Relaxed structures from a DFT study of a Si vacancy near the interface of SiO2 on relaxed Si0.25Ge0.75(001)

They can include metastable forms and reference structures, such as a clean host or a free molecule. Learned potentials proposed many of the starting structures, and made any amorphous part.

A periodic cell (Ge140H8O144Si131, charge -3, net moment 1 μB), relaxed in HSE06:
423
Lattice="11.2212 11.2212 0 -11.2212 11.2212 0 0.0683 0.5976 30.4881" pbc="T T T"
O -0.692 5.581 0.104
O -0.674 16.784 0.103
O -0.094 0.305 0.361
O -0.096 11.532 0.358
Ge 1.655 7.419 0.516
O -5.849 9.281 0.459
O 5.373 9.282 0.458
O -7.649 11.101 0.458
O 3.572 11.105 0.467
Ge -4.556 12.392 0.517
Ge 6.656 12.394 0.522
Ge 1.656 18.632 0.519
Si 4.79 4.82 0.738
Si 4.786 16.04 0.74
Si 0.965 1.469 0.812
Si -4.546 6.373 0.756
Si -1.148 10.37 0.839
Si 10.075 10.364 0.842
Si 0.959 12.697 0.819
Si -4.542 17.596 0.759
Si -1.599 4.493 0.906
Si -1.595 15.711 0.909
Si -5.345 8.366 1.734
Si 5.87 8.367 1.736
Si -8.469 11.587 1.831
Si 2.744 11.588 1.835
Ge 2.897 5.809 1.891
Ge -5.565 14.152 1.949
Ge 2.89 17.017 1.898
Ge 0.081 8.644 1.985
Ge -2.887 11.407 2.047
Ge 8.331 11.407 2.041
Ge 5.637 14.148 1.957
Ge 0.078 19.854 1.987
Ge -0.17 3.037 2.1
Ge -0.177 14.252 2.119
Ge -2.917 5.741 2.347
Ge -2.913 16.961 2.347
Ge 1.444 4.397 3.343
Ge -6.941 7.265 3.292
Ge 4.283 7.271 3.296
Ge -4.182 9.815 3.336
Ge 7.043 9.815 3.336
Ge -9.65 10.018 3.326
Ge 1.562 10.031 3.339
Ge -7.068 12.821 3.342
Ge -1.378 7.273 3.447
Ge 4.126 12.829 3.362
Ge 1.433 15.618 3.365
Ge -1.52 1.603 3.517
Ge -1.534 12.828 3.537
Ge -1.378 18.485 3.457
Ge -4.218 15.405 3.611
Ge 6.996 15.402 3.602
Ge -5.633 11.316 4.704
Ge 5.572 11.309 4.696
Ge 0.03 0.141 4.752
Si 2.818 3.011 4.771
Ge 0.027 5.787 4.791
Ge 5.56 5.759 4.802
Si -8.324 8.614 4.766
Si 2.899 8.626 4.765
Ge 0.017 11.368 4.772
Si 2.772 14.215 4.815
Ge 0.001 16.985 4.819
Ge 5.55 16.964 4.799
Si -2.76 8.614 4.851
Si 8.454 8.605 4.855
Si -2.792 2.935 5.002
Si -2.804 14.154 5.029
Ge 1.438 1.588 6.144
Ge 1.468 7.226 6.149
Ge 1.456 18.435 6.142
Si -1.365 4.377 6.208
Si 4.176 4.357 6.175
Ge -4.177 7.158 6.155
Si -6.998 9.969 6.155
Si -1.391 9.997 6.19
Si 4.211 9.986 6.168
Si 9.855 9.977 6.173
Ge -4.251 12.706 6.238
Ge 6.985 12.701 6.204
Ge 1.343 12.839 6.223
Si 4.148 15.586 6.185
Ge -4.161 18.373 6.184
Si -1.402 15.602 6.26
Ge -5.606 8.581 7.549
Ge 5.614 8.598 7.545
Ge 0.033 2.986 7.577
Ge -2.764 5.762 7.588
Ge 2.84 5.779 7.573
Ge 0.017 8.615 7.571
Ge 8.461 11.334 7.593
Ge -8.361 11.383 7.562
Ge -2.735 11.38 7.634
Ge 2.814 11.383 7.561
Ge 5.57 14.183 7.561
Ge -5.584 14.271 7.595
Ge 2.78 16.966 7.593
Ge 0.007 19.807 7.581
Ge -0.139 14.16 7.721
Ge -2.85 16.922 7.658
Ge -1.38 1.575 8.993
Ge 1.461 4.355 9.006
Ge -1.394 7.205 9.011
Ge 4.243 7.192 9.005
Ge -4.179 9.948 8.977
Ge 7.054 9.933 9.011
Ge -9.761 9.965 8.995
Ge 1.422 9.999 9.031
Ge -6.97 12.811 8.99
Ge 4.177 12.809 9.023
Ge 1.367 15.574 9.034
Ge 7.043 15.551 8.989
Ge -1.404 18.381 9.004
Ge 4.197 18.407 8.974
Ge -3.953 15.297 9.206
Ge -1.736 12.942 9.3
Ge -5.525 16.922 10.297
Ge 0.009 5.743 10.393
Si -8.357 8.591 10.405
Si -2.789 8.603 10.397
Si 2.851 8.592 10.386
Ge -5.498 11.436 10.414
Ge -0.049 11.435 10.385
Ge 5.633 11.379 10.394
Si -8.338 14.214 10.394
Si 2.803 14.214 10.416
Si 8.468 14.188 10.388
Ge 5.6 16.977 10.379
Si -2.789 19.78 10.408
Ge 0.037 22.598 10.411
Ge -0.077 16.924 10.471
Ge -3.792 12.977 11.46
Ge -1.659 15.348 11.612
Si -6.939 9.99 11.707
Si -1.39 9.961 11.743
Si -6.94 15.596 11.728
Ge 1.439 18.368 11.735
Si -1.409 21.178 11.722
Si -1.39 4.332 11.764
Ge 1.475 7.145 11.757
Ge -4.191 7.185 11.761
Si 4.24 9.961 11.752
Ge -9.737 12.836 11.781
Ge 1.409 12.84 11.819
Ge 7.077 12.816 11.788
Si 4.194 15.589 11.76
Ge -4.166 18.34 11.791
Ge -5.396 14.26 13.006
Ge -2.791 5.724 13.133
Ge -0.025 8.534 13.077
Ge -8.269 11.392 13.12
Ge -2.732 11.414 13.112
Ge 2.898 11.393 13.131
Si -2.733 16.935 13.12
Ge -0.03 19.769 13.078
Ge 0.036 3.012 13.202
Ge 2.876 5.7 13.176
Ge -5.626 8.595 13.175
Ge 5.605 8.561 13.163
Ge 8.495 11.359 13.171
Ge -0.021 14.309 13.195
Ge 5.644 14.278 13.153
Ge 2.816 16.942 13.206
Ge 1.403 9.953 14.411
Ge 1.421 21.19 14.385
Ge -1.37 7.084 14.54
Ge -4.09 9.937 14.531
Ge -6.775 12.854 14.472
Ge -1.404 18.309 14.518
Ge 4.15 7.198 14.62
Ge 7.096 9.912 14.564
Ge -1.348 12.819 14.601
Ge 4.334 12.825 14.573
Ge 9.855 12.822 14.614
Ge -4.167 15.711 14.609
Ge 4.14 18.428 14.613
Ge 1.483 4.345 14.696
Ge 1.451 15.552 14.729
Ge 7.003 15.678 14.665
Si -2.696 8.528 15.915
Si 2.669 8.596 15.913
Ge 0.1 11.349 15.938
Ge -5.429 11.377 15.944
Si -2.773 14.246 15.946
Si -2.693 19.758 15.928
Si 2.668 19.835 15.909
Ge 0.124 22.581 15.917
Ge 5.769 11.365 15.978
Si -8.257 14.098 15.961
Si 8.434 14.235 15.97
Ge 0.036 5.808 16.113
Ge 5.603 5.925 16.102
Si 2.904 14.102 16.051
Ge 0.019 17.056 16.108
Ge 5.574 17.156 16.12
Ge -7.42 10.399 16.986
Ge 3.783 10.375 17.019
Si -0.892 9.512 17.091
Si -9.129 12.114 17.064
Si 2.061 12.082 17.112
Si -0.887 20.758 17.083
Si 0.836 7.828 17.244
Si 0.83 19.067 17.24
Si -3.986 12.786 17.303
Si 7.221 12.775 17.327
Si -6.922 15.524 17.334
Si -4.143 7.386 17.408
Si 7.073 7.394 17.412
Si 4.29 15.529 17.372
Ge -1.303 4.2 17.461
Ge -1.309 15.437 17.459
H -0.303 3.153 17.975
H -0.288 14.413 17.98
O -2.806 12.142 18.291
O 8.415 12.156 18.31
O -3.468 6.279 18.387
O -3.467 17.517 18.396
O 3.308 5.045 18.468
O -4.713 8.541 18.455
O 6.501 8.551 18.458
H 3.981 10.021 18.492
H -7.227 10.063 18.465
Si -5.648 13.905 18.498
Si 5.56 13.9 18.525
O 3.333 16.309 18.508
O -1.327 9.95 18.631
O -1.291 21.209 18.627
O -9.334 12.089 18.729
O 1.877 12.03 18.781
O 1.026 7.694 18.902
O 1.022 18.946 18.901
O 4.376 12.844 18.964
O -6.829 12.856 18.96
Si -2.327 5.487 19.201
Si -2.323 16.725 19.206
Si -2.208 11.089 19.355
Si 9.03 11.102 19.364
O 0.91 5.205 19.638
Si 2.407 4.627 19.739
Si -8.264 12.822 19.691
Si 2.941 12.824 19.7
O 0.925 16.463 19.662
O -1.265 6.583 19.778
O 2.285 14.277 19.84
Si 2.408 15.857 19.752
O -1.262 17.824 19.783
O 2.322 3.052 19.916
Si -4.552 9.159 19.938
Si 6.678 9.167 19.938
O -4.985 14.421 19.889
O 6.218 14.385 19.93
Si 0.335 6.685 19.955
O -3.5 10.375 20.035
O 7.749 10.367 20.037
Si 0.336 17.94 19.96
O -3.055 4.809 20.497
O -5.998 9.685 20.484
O 5.246 9.722 20.49
O -1.246 11.833 20.458
O 9.981 11.85 20.473
O -3.052 16.058 20.51
O -4.066 8.015 21
O 7.151 8.018 21
Si -4.498 15.495 20.962
Si 6.727 15.475 20.977
O -5.622 16.654 21.05
O 3 5.186 21.123
O -8.013 12.181 21.14
O 5.61 16.642 21.064
O 3.202 12.254 21.178
O 3.014 16.336 21.163
O 4.018 7.545 21.289
O 3.994 18.726 21.281
O 0.671 7.126 21.473
O 0.671 18.387 21.478
Si 4.243 6.001 21.695
Si -6.784 8.992 21.724
Si 4.459 9.032 21.731
Si 4.246 17.191 21.709
Si -0.64 11.479 21.923
Si 10.583 11.486 21.937
O -8.078 9.824 22.198
O 3.163 9.864 22.192
O -1.133 9.967 22.173
O -10.25 11.469 22.176
O 0.97 11.472 22.171
O -1.14 21.197 22.181
Si -8.641 11.344 22.35
Si 2.578 11.373 22.361
O -4.369 14.72 22.366
O 6.875 14.718 22.387
Si -4.275 8.009 22.603
Si 6.948 8.012 22.603
O -5.671 8.8 22.913
O 5.573 8.838 22.92
O -1.287 12.477 23.013
O 9.943 12.481 23.033
Si 0.506 6.893 23.054
Si 0.517 18.137 23.058
O -4.311 6.501 23.168
O -4.345 17.726 23.164
O 4.207 5.831 23.304
O 4.231 17.045 23.321
O -0.192 5.479 23.395
O -3.067 8.71 23.362
O 8.182 8.664 23.363
O -0.201 16.73 23.385
Si -1.543 9.152 23.486
Si -1.533 20.376 23.497
O -0.477 7.985 23.697
O -0.435 19.243 23.727
O 1.923 7 23.807
O -8.101 11.877 23.783
O 3.109 11.89 23.803
O 1.943 18.212 23.797
Si -4.639 14.28 23.884
Si 6.59 14.277 23.903
O -5.996 13.431 24.047
O 5.219 13.449 24.062
Si -1.864 13.189 24.338
O 7.742 13.238 24.346
O -3.471 13.261 24.329
O -1.344 3.461 24.393
Si 9.351 13.182 24.358
O -1.314 14.682 24.369
Si 3.207 6.308 24.482
Si 3.216 17.521 24.488
Si -1.079 16.231 24.645
Si -1.075 5.005 24.661
Si -4.042 5.932 24.66
Si -4.058 17.151 24.651
O -2.443 5.844 24.839
O -1.534 10.058 24.785
O -4.666 15.649 24.771
O 6.58 15.648 24.786
O -2.46 17.05 24.817
O -1.566 21.294 24.788
Si -7.122 12.603 24.853
Si 4.099 12.61 24.868
O 2.804 5.02 25.352
O 3.937 7.391 25.428
O 2.8 16.233 25.351
O 3.937 18.602 25.441
O -4.694 6.99 25.711
O 6.524 6.987 25.711
O -1.41 12.436 25.696
O 9.814 12.435 25.717
O -8.005 13.676 25.664
O 3.215 13.672 25.691
O -6.466 11.584 25.944
O 4.764 11.584 25.947
O -0.248 5.176 26.026
Si -0.99 10.909 26
Si 10.221 10.902 26.008
O -0.262 16.409 26.016
O 0.622 10.784 26.109
O 0.612 21.984 26.107
Si 3.226 3.879 26.403
Si -6.03 7.596 26.44
Si 5.187 7.595 26.435
Si 3.225 15.103 26.414
O -6.002 9.164 26.855
O 5.217 9.162 26.859
O -6.569 15.419 27.081
O 4.655 15.43 27.079
Si -6.713 10.587 27.216
Si 4.511 10.588 27.219
O -1.634 10.309 27.355
O 9.581 10.296 27.361
O -8.32 10.433 27.356
O 2.904 10.44 27.359
Si -9.801 11.023 27.492
Si 1.425 11.035 27.497
O 2.184 3.829 27.607
Si -0.494 5.086 27.613
O 2.189 15.063 27.623
Si -0.5 16.313 27.604
O 4.997 6.717 27.777
O -9.902 12.598 27.778
O 1.328 12.609 27.793
O 5.009 17.944 27.787
O -1.998 5.583 27.961
O -2.003 16.806 27.96
O -0.279 3.556 28.14
O -0.279 14.783 28.129
Si -5.988 16.394 28.227
Si 5.239 16.398 28.229
O 0.579 6.088 28.302
O -4.426 15.994 28.338
O 6.799 15.992 28.335
O 0.576 17.315 28.289
Si 1.172 2.858 28.381
Si 1.172 14.091 28.389
Si -0.916 9.758 28.698
O 0.64 10.24 28.664
O -6.194 11.157 28.655
O 5.028 11.16 28.659
Si -0.919 20.972 28.704
O 0.638 21.454 28.665
O -0.867 8.161 28.846
O -0.871 19.377 28.861
Si -3.157 5.437 29.08
Si -3.159 16.66 29.082
Si 0.17 7.087 29.519
Si 0.174 18.302 29.519
H -3.815 13.531 29.745
O -6.705 16.209 29.657
O 4.521 16.206 29.658
O -3.702 6.828 29.75
H 7.385 13.55 29.751
O -3.701 18.053 29.75
O 1.554 2.81 29.937
O -1.723 10.385 29.936
O 9.497 10.384 29.939
O 1.542 14.05 29.947
O -2.563 4.474 30.255
Si -6.126 11.327 30.303
Si 5.092 11.328 30.306
O -2.562 15.697 30.256
H 2.719 9.028 30.435
H 2.724 20.241 30.445

A periodic cell (Ge140H8O144Si131, charge -4), relaxed in HSE06:
423
Lattice="11.2212 11.2212 0 -11.2212 11.2212 0 0.0683 0.5976 30.4881" pbc="T T T"
O -0.674 5.567 0.092
O -0.667 16.785 0.096
O -0.085 0.309 0.353
O -0.083 11.528 0.356
Ge 1.668 7.415 0.514
O -5.84 9.282 0.456
O 5.383 9.282 0.455
O -7.64 11.106 0.455
O 3.583 11.107 0.454
Ge -4.542 12.393 0.519
Ge 6.679 12.391 0.508
Ge 1.671 18.635 0.516
Si 4.802 4.819 0.741
Si 4.801 16.042 0.738
Si 0.974 1.472 0.814
Si -4.533 6.377 0.754
Si -1.136 10.369 0.844
Si 10.089 10.367 0.841
Si 0.972 12.693 0.82
Si -4.532 17.597 0.76
Si -1.588 4.49 0.902
Si -1.584 15.712 0.909
Si -5.333 8.37 1.734
Si 5.88 8.367 1.736
Si -8.458 11.591 1.831
Si 2.761 11.585 1.831
Ge 2.909 5.806 1.893
Ge 5.665 14.148 1.941
Ge 2.907 17.021 1.894
Ge 0.096 8.64 1.983
Ge 8.343 11.404 2.041
Ge -5.552 14.153 1.953
Ge 0.092 19.859 1.984
Ge -0.161 3.037 2.104
Ge -2.874 11.409 2.05
Ge -0.162 14.253 2.116
Ge -2.9 5.744 2.34
Ge -2.902 16.963 2.346
Ge 1.456 4.397 3.349
Ge -6.928 7.27 3.291
Ge 4.297 7.267 3.299
Ge -4.172 9.818 3.337
Ge 7.055 9.812 3.336
Ge -9.637 10.023 3.327
Ge 1.579 10.028 3.334
Ge -7.056 12.822 3.344
Ge 4.159 12.828 3.341
Ge -1.366 7.274 3.447
Ge 1.452 15.622 3.358
Ge -1.512 1.603 3.519
Ge -1.517 12.83 3.539
Ge -1.362 18.489 3.451
Ge -4.202 15.404 3.614
Ge 7.011 15.408 3.598
Ge -5.617 11.323 4.71
Ge 5.584 11.304 4.695
Ge 0.038 0.143 4.755
Si 2.832 3.011 4.778
Ge 0.038 5.788 4.794
Ge 5.573 5.754 4.808
Si -8.311 8.62 4.768
Si 2.911 8.623 4.765
Ge 0.039 11.367 4.767
Si 2.814 14.218 4.786
Ge 0.016 16.989 4.809
Ge 5.569 16.975 4.8
Si -2.743 8.621 4.851
Si 8.466 8.6 4.855
Si -2.784 2.937 5.002
Si -2.786 14.158 5.032
Ge 1.445 1.59 6.149
Ge 1.469 18.439 6.139
Si 4.195 4.35 6.189
Si -1.36 4.381 6.212
Ge -4.166 7.176 6.161
Ge 1.477 7.226 6.154
Si -6.987 9.978 6.159
Si -1.383 10.008 6.192
Si 4.228 9.976 6.171
Si 9.862 9.976 6.173
Ge -4.225 12.702 6.247
Ge 6.993 12.703 6.205
Ge 1.402 12.842 6.179
Si 4.164 15.595 6.178
Ge -4.138 18.355 6.19
Si -1.362 15.596 6.253
Ge 5.626 8.579 7.547
Ge 0.036 2.988 7.581
Ge -2.758 5.771 7.59
Ge 2.849 5.775 7.576
Ge -5.581 8.615 7.565
Ge 0.027 8.622 7.569
Ge 8.464 11.33 7.593
Ge -8.353 11.387 7.571
Ge 2.826 11.375 7.554
Ge 5.576 14.186 7.561
Ge -5.565 14.257 7.612
Ge 2.801 16.977 7.592
Ge 0.011 19.804 7.581
Ge -2.678 11.422 7.655
Ge -0.071 14.129 7.66
Ge -2.829 16.892 7.663
Ge -1.379 1.575 8.995
Ge 1.46 4.359 9.012
Ge -7.01 7.207 8.971
Ge -1.394 7.221 9.014
Ge 4.253 7.177 9.018
Ge 7.057 9.925 9.011
Ge -9.759 9.964 8.996
Ge -4.162 10.005 8.992
Ge 1.421 10.01 9.039
Ge -6.963 12.805 9.01
Ge 4.179 12.809 9.019
Ge 1.378 15.574 9.006
Ge 7.045 15.558 8.989
Ge -1.397 18.37 9.001
Ge -3.916 15.256 9.237
Ge -1.705 13.087 9.269
Ge -0.075 11.474 10.338
Ge -5.524 16.89 10.305
Ge 0.004 5.752 10.393
Si -8.361 8.59 10.412
Si -2.792 8.626 10.396
Si 2.851 8.59 10.379
Ge 5.633 11.376 10.39
Si -8.342 14.216 10.401
Si 2.802 14.22 10.408
Si 8.467 14.191 10.387
Ge 5.601 16.987 10.379
Si -2.789 19.765 10.406
Ge 0.034 22.593 10.413
Ge -5.492 11.463 10.472
Ge -0.079 16.902 10.464
Ge -3.833 13.103 11.482
Ge -1.687 15.315 11.574
Si -6.95 9.994 11.708
Si -1.417 10.015 11.731
Si 4.235 9.959 11.749
Ge 1.43 18.355 11.72
Si -1.414 21.169 11.72
Si -1.395 4.338 11.765
Ge -4.195 7.203 11.76
Ge 1.458 7.165 11.761
Ge -9.743 12.835 11.786
Ge 1.399 12.839 11.799
Ge 7.075 12.815 11.785
Si -6.959 15.594 11.755
Si 4.193 15.594 11.753
Ge -4.176 18.327 11.789
Ge -2.799 5.735 13.13
Ge -0.051 8.571 13.057
Ge -8.286 11.386 13.133
Ge -2.806 11.449 13.094
Ge 2.889 11.397 13.12
Ge -5.467 14.227 13.061
Ge 5.64 14.281 13.147
Si -2.757 16.902 13.111
Ge -0.042 19.75 13.074
Ge 0.027 3.012 13.203
Ge 2.85 5.708 13.178
Ge -5.637 8.603 13.182
Ge 5.597 8.555 13.159
Ge 8.488 11.354 13.168
Ge -0.044 14.297 13.177
Ge 2.807 16.941 13.202
Ge 1.39 9.964 14.405
Ge 1.4 21.179 14.383
Ge -1.382 7.107 14.53
Ge -4.101 9.947 14.541
Ge -6.84 12.862 14.523
Ge -1.428 18.288 14.505
Ge 4.135 7.199 14.622
Ge 7.084 9.907 14.56
Ge -1.379 12.813 14.587
Ge 4.326 12.826 14.564
Ge 9.845 12.818 14.613
Ge -4.208 15.701 14.613
Ge 4.127 18.429 14.61
Ge 1.463 4.349 14.704
Ge 1.432 15.544 14.711
Ge 6.996 15.684 14.661
Si -2.712 8.533 15.92
Si 2.654 8.603 15.907
Ge 0.084 11.36 15.931
Si -2.796 14.243 15.941
Si -2.71 19.744 15.92
Si 2.651 19.831 15.911
Ge 0.103 22.569 15.921
Ge -5.459 11.373 15.96
Ge 5.76 11.366 15.971
Si -8.312 14.098 16.007
Si 2.891 14.103 16.039
Si 8.423 14.236 15.966
Ge 0.017 5.823 16.103
Ge 5.582 5.924 16.111
Ge 0.003 17.048 16.097
Ge 5.563 17.159 16.119
Ge -7.448 10.393 17.006
Ge 3.77 10.38 17.013
Si -0.902 9.52 17.087
Si -9.165 12.106 17.092
Si 2.047 12.087 17.105
Si -0.908 20.743 17.08
Si 0.823 7.835 17.241
Si 0.812 19.057 17.234
Si -4.005 12.785 17.306
Si 7.213 12.773 17.321
Si -6.947 15.528 17.349
Si -4.152 7.386 17.411
Si 7.054 7.393 17.412
Ge -1.327 15.431 17.447
Si 4.279 15.524 17.363
Ge -1.316 4.211 17.454
H -0.308 3.172 17.971
H -0.309 14.41 17.981
O -2.824 12.149 18.304
O 8.407 12.154 18.31
O -3.487 6.282 18.402
O -3.479 17.526 18.403
O 3.305 5.053 18.503
O -4.724 8.544 18.459
O 6.493 8.557 18.461
H -7.27 10.039 18.484
H 3.968 10.026 18.487
Si -5.671 13.901 18.499
Si 5.554 13.899 18.515
O 3.325 16.293 18.512
O -1.33 9.96 18.631
O -1.316 21.192 18.626
O 1.867 12.041 18.778
O -9.364 12.072 18.762
O 1.016 7.694 18.901
O 1.005 18.93 18.897
O -6.856 12.85 18.955
O 4.372 12.844 18.965
Si -2.336 5.49 19.202
Si -2.336 16.716 19.197
Si -2.215 11.094 19.356
Si 9.019 11.096 19.361
O 0.901 5.208 19.662
Si -8.283 12.817 19.7
Si 2.938 12.818 19.7
O 0.916 16.446 19.663
Si 2.396 4.624 19.762
O -1.275 6.585 19.784
Si 2.402 15.849 19.758
O -1.274 17.805 19.794
O 2.303 3.048 19.929
Si -4.556 9.161 19.938
Si 6.67 9.17 19.94
O 2.289 14.27 19.876
O -5.025 14.405 19.906
O 6.212 14.389 19.92
Si 0.325 6.691 19.958
O -3.499 10.372 20.044
O 7.735 10.375 20.046
Si 0.325 17.924 19.957
O -3.059 4.809 20.501
O -5.997 9.694 20.493
O 5.235 9.717 20.499
O -1.252 11.835 20.464
O 9.979 11.84 20.468
O -3.068 16.038 20.494
O -4.073 8.013 21
O 7.147 8.022 21.002
Si -4.511 15.483 20.96
Si 6.721 15.474 20.971
O 5.601 16.638 21.066
O -5.628 16.65 21.057
O 2.989 5.168 21.155
O -8.013 12.186 21.153
O 3.204 12.225 21.17
O 3.002 16.351 21.165
O 4.005 7.535 21.284
O 3.997 18.733 21.284
O 0.662 7.144 21.475
O 0.668 18.374 21.475
Si 4.237 5.994 21.701
Si -6.782 8.998 21.731
Si 4.448 9.019 21.733
Si 4.24 17.195 21.709
Si -0.644 11.477 21.925
Si 10.581 11.478 21.931
O -8.076 9.826 22.21
O 3.152 9.848 22.204
O -1.135 9.964 22.178
O -10.252 11.466 22.181
O 0.966 11.469 22.173
O -1.137 21.188 22.178
Si -8.643 11.345 22.357
Si 2.574 11.362 22.36
O -4.365 14.717 22.368
O 6.872 14.711 22.38
Si -4.277 8.005 22.602
Si 6.945 8.012 22.604
O -5.668 8.802 22.92
O 5.559 8.819 22.924
O -1.288 12.472 23.021
O 9.935 12.472 23.026
Si 0.505 6.899 23.053
Si 0.51 18.125 23.053
O -4.317 6.496 23.163
O -4.325 17.723 23.161
O 4.219 5.841 23.313
O 4.224 17.05 23.321
O -0.2 5.485 23.386
O -3.062 8.693 23.363
O 8.165 8.686 23.367
O -0.2 16.713 23.386
Si -1.543 9.149 23.492
Si -1.539 20.371 23.493
O -0.468 7.992 23.713
O -0.457 19.221 23.717
O 1.924 6.992 23.805
O -8.107 11.879 23.793
O 3.105 11.887 23.801
O 1.931 18.213 23.801
Si -4.638 14.277 23.884
Si 6.588 14.273 23.895
O -5.999 13.434 24.046
O 5.223 13.435 24.05
Si -1.868 13.183 24.345
O 7.745 13.244 24.347
O -3.476 13.254 24.334
O -1.328 3.454 24.384
Si 9.354 13.179 24.352
O -1.322 14.676 24.379
Si 3.208 6.307 24.486
Si 3.21 17.526 24.489
Si -1.076 5.002 24.653
Si -4.049 5.926 24.655
Si -1.077 16.225 24.65
Si -4.053 17.149 24.651
O -2.451 5.828 24.834
O -1.547 10.059 24.789
O -4.661 15.646 24.771
O 6.567 15.643 24.779
O -2.455 17.047 24.827
O -1.548 21.285 24.787
Si -7.12 12.604 24.857
Si 4.099 12.607 24.861
O 2.808 5.015 25.35
O 3.929 7.391 25.438
O 2.8 16.239 25.356
O 3.932 18.611 25.439
O -4.698 6.987 25.705
O 6.521 6.987 25.704
O -1.413 12.431 25.704
O 9.816 12.431 25.71
O -7.999 13.675 25.674
O 3.222 13.678 25.679
O -6.456 11.584 25.942
O 4.763 11.584 25.943
O -0.247 5.179 26.017
Si -0.993 10.903 26.004
Si 10.232 10.901 26.005
O -0.253 16.403 26.017
O 0.62 10.777 26.105
O 0.623 21.992 26.106
Si 3.234 3.881 26.407
Si -6.031 7.597 26.435
Si 5.188 7.595 26.435
Si 3.232 15.105 26.411
O -5.997 9.165 26.852
O 5.221 9.163 26.852
O -6.559 15.425 27.078
O 4.663 15.43 27.075
Si -6.704 10.59 27.217
Si 4.514 10.588 27.216
O -1.632 10.301 27.36
O 9.592 10.296 27.359
O -8.312 10.439 27.356
O 2.906 10.438 27.353
Si -9.792 11.03 27.492
Si 1.427 11.033 27.492
O 2.195 3.835 27.613
Si -0.488 5.091 27.605
O 2.198 15.058 27.622
Si -0.49 16.313 27.606
O 5.006 6.719 27.779
O -9.893 12.605 27.778
O 1.33 12.607 27.78
O 5.008 17.944 27.781
O -1.991 5.586 27.954
O -1.993 16.807 27.958
O -0.271 3.56 28.131
O -0.27 14.782 28.131
Si -5.976 16.396 28.229
Si 5.246 16.399 28.226
O 0.588 6.094 28.287
O -4.414 15.997 28.333
O 6.807 15.998 28.327
O 0.587 17.315 28.287
Si 1.179 2.864 28.383
Si 1.18 14.086 28.388
Si -0.91 9.755 28.704
O 0.646 10.24 28.661
O -6.182 11.159 28.654
O 5.036 11.158 28.652
Si -0.908 20.974 28.704
O 0.647 21.459 28.662
O -0.858 8.158 28.849
O -0.857 19.378 28.854
Si -3.148 5.441 29.076
Si -3.149 16.661 29.083
Si 0.185 7.084 29.516
Si 0.187 18.303 29.518
O -3.691 6.832 29.744
H -3.808 13.53 29.742
H 7.416 13.527 29.731
O -6.693 16.208 29.657
O 4.53 16.207 29.654
O -3.693 18.054 29.747
O 1.558 2.819 29.938
O -1.714 10.384 29.939
O 9.507 10.385 29.937
O 1.555 14.04 29.942
O -2.555 4.475 30.247
Si -6.115 11.33 30.304
Si 5.105 11.328 30.301
O -2.552 15.698 30.254
H 2.73 9.023 30.426
H 2.733 20.243 30.428
